Computed values

| Formula | Space group | System | Method | Remark | Result | measured |
|---|---|---|---|---|---|---|
| YbFeGe(010) | C2/m, no. 12 | t_film = 6.1 Å | DFT-PBEsol | - | spin polarization near the Fermi level -31.87 %; maximum site-projected spin moment 1.812 μB | - |
| GaAl2BP4(11-20) | P3m1, no. 156 | t_film = 3.7 Å | DFT-PBEsol | - | surface formation energy 0.56 J m-2 | - |
| Ti3AlO | Cmcm, no. 63 | V_Ti^0 defect (15-fold site), supercell size: 30 atoms, reference: pure elements | AM05 | doubtful: it includes the strain energy of another functional's geometry | energy of formation 2.64 eV | - |
| ordered Ga0.25Al0.75As0.5Sb0.5(11-20) | P3m1, no. 156 | t_film = 10.4 Å | hybrid DFT (HSE06) | - | surface formation energy 0.52 J m-2 | - |
| Rb2Cd2SSe2 | C2/m | (110) surface, 12.2 Å film | DFT (LDA) | - | electron affinity 2.73 eV | - |
| Ir2In3 | - | (0001) film, roughly 11 Å in thickness, outermost In sites occupied by Ga | DFT-PBEsol | - | ⟨dNN⟩ 2.638 Å; thickness d from the bottommost to the topmost atom 8.849 Å; minimum distance d_min from a substitution site to any atom in the rest of the slab 2.533 Å | - |
| alpha-LaS2 | P2_1/c, no. 14 | - | DFT-PBEsol | - | E_form -1.94 eV per atom | LaS2 (phase not stated): formation enthalpy = -656 kJ/mol, or -2.27 eV/atom (298 K) |
| Al4InAs2Sb3 | Cm | - | hybrid DFT (HSE06) | - | calculated band gap Eg 1.62 eV | - |
| Ni2PtF8 | - | (001) film, about 8 Å thick, orientation given in the ordered crystal's axes, with chlorine in place of the outermost fluorine | HISS | - | ionization potential 9.04 eV | - |
| LaScCu4(10-10) | P6/mmm, no. 191 | t_film = 14.6 Å | hybrid DFT (HSE06) | - | work function Φ 3.80 eV | - |
| Na2Ca2C3O9 | Amm2, no. 38 | Cl_O defect (site 3 of 4), 2.78% Cl substitution | hybrid DFT (HSE06) | - | cell parameter a 4.983 Å; lattice parameter b 11.08 Å; unit-cell edge length c 7.134 Å; avg. dopant–NN distance 2.545 Å; relative change in volume per atom 0.768 % | - |
| TaRu2In(110) | P4/mmm, no. 123 | t_film = 6.7 Å | r2SCAN+rVV10 | - | surface formation energy 2.51 J m-2 | - |
| LaTeO4F | C2/m | - | DFT-PBEsol | - | E_form -2.12 eV per atom | - |
| ErPtSb | F-43m | (110) surface, 4.6 Å film | DFT-PBEsol | - | surface formation energy 1.08 J m-2 | - |
| SnS | Cmc2_1, no. 36 | sheet, 5-layer stack | HISS | - | electron affinity 3.28 eV | SnS (Pnma): electron affinity = 3.65 eV (single crystal, 300 K, XPS and IPES) |
| ordered WSe0.75Te1.25 | P3m1, no. 156 | - | SOGGA11 | - | calculated width of the largest electronic gap close to EF 0.771 eV; calculated occupied-unoccupied gap 0.771 eV | - |